DFT results

Ta2NbC3 (space group Immm) by PET-OMAD-S (machine-learned potential) -> G_Hill 148.8 GPa, polycrystalline Young's modulus (Hill) 382.6 GPa, Poisson's ratio νH in the Hill approximation 0.285, polycrystalline P-wave velocity 6.328 km/s, polycrystalline shear wave velocity 3.467 km/s, θD from elastic constants 517.9 K
WSSe (space group R3m, #160), 2D sheet, 1 layer by WC -> effective mass of electrons 0.37 m_0